Simulation summary

We ran DFT-r2SCAN on BiIn2Ni3 in P6/mmm and found that its formation enthalpy is -0.07 eV per atom.

When Pb2Cd2SeTe3 in P3m1 is calculated with DFT-r2SCAN (remark: doubtful), the hole eff. mass (directional harmonic avg.) is 0.958 m_0.

We ran DFT-PBEsol on AgScSe2 in P3m1 (keeping the ScAgS2 lattice) and found that its calculated band gap is 0.65 eV.

We ran vdW-DF-cx on H3F2 in P1 (at 4.5 GPa) and found that its calculated band gap is 8.93 eV.

We ran r²SCAN+SOC on SnSi3CGe3 in R3m and found that its density of states N(E) averaged over approximately E_F ± 0.2 eV is 0.023 states/eV per atom.

When BaCdS2 in R-3m is calculated with DFT-HSE06, the formation enthalpy is -1.32 eV per atom.

We ran DFT-r2SCAN on CuHg2ScSe4 in I-4 and found that its electron effective mass is 0.24 m_0.

When AgNi4Sb in C2/m is calculated with DFT-PBEsol, the formation enthalpy is 0.03 eV per atom.

When Co2LaMgP2 in P-3m1 is calculated with PBEsol+DMFT, the maximum long-time d-shell magnetic moment in the paramagnetic phase is 0.177 μ_B, the largest instantaneous d-shell moment m_inst is 1.352 μ_B and the quasiparticle mass renormalisation is 1.292.

We ran N12 on Sr3AsCl3 in Pm-3m and found that its lowest ω_opt(Γ) (< 0 if imaginary) is 62.86 1/cm, its average high-frequency dielectric constant is 4.273, its n_∞ (orientational average) is 2.067 and its linear birefringence (e-ray index minus o-ray index) is 0.000.

We ran DFT-PBEsol on Ir7Ag in P4/mmm and found that its cell volume per atom is 14.4 Å3/atom.

When Cu2Ni4IrCo in I4/mmm is calculated with DFT-HSE06, the cell volume per atom is 11.8 Å3/atom.

We ran DFT-PBEsol on Ba2Sb2O7 in Imma (remark: without LO-TO splitting) and found that its highest optical phonon frequency at Γ is 706 1/cm.

When GaZn2Sc3 in P-3m1 (under biaxial strain of -1.6% in the (0001) plane) is calculated with v2-sregTM, the density of states N(E) averaged over approximately E_F ± 0.2 eV is 0.730 states/eV per atom.

We ran PET-OMAD-S (machine-learned potential) on CdAgLaSb2 in P3m1 and found that its lowest ω_opt(Γ) (< 0 if imaginary) is 41.94 1/cm.

We ran SCAN on ScNb2Mn3 in P4/mmm (at 2 GPa) (remark: doubtful: the cells may be in different spin or electronic states, so their differences needn't come from the stated change) and found that its total magnetic moment per atom is 0.34 μB/atom.

When CaSbS2Br in C2/m is calculated with r²SCAN+D3(BJ), the lattice constant a is 13.32 Å, the b is 3.975 Å, the cell parameter along the c axis is 10.03 Å, the ρ is 3.829 g/cm3, the mean NN distance is 2.644 Å and the conventional unit-cell parameter β is 91.01 degrees.

When AgCaSCl in R-3m is calculated with PET-OMat-S+D3(BJ) (machine-learned potential), the cell volume per atom is 22.7 Å3/atom.

We ran DFT-PBEsol on La3As2S in P-3m1 (remark: without LO-TO splitting) and found that its highest optical phonon frequency at Γ is 230 1/cm.

When HgCs2Se in Fm-3m is calculated with DFT-HSE06, the formation enthalpy is -0.83 eV per atom.

When ScTeSe in Cm is calculated with rev-vdW-DF2, the calculated band gap is 0.00 eV.

We ran DFT-r2SCAN on Cu5Nb in Cmmm and found that its lowest ω_opt(Γ) (< 0 if imaginary) is -41.86 1/cm.

We ran PET-OMAD-S (machine-learned potential) on TiNH in F-43m (keeping the ZrNH lattice) and found that its lowest ω_opt(Γ) (< 0 if imaginary) is -96.33 1/cm.

When Ga4Te3Se in P3m1 (at 4.5 GPa) is calculated with PET-OMat-S+D3(BJ) (machine-learned potential), the cell volume per atom is 25.5 Å3/atom.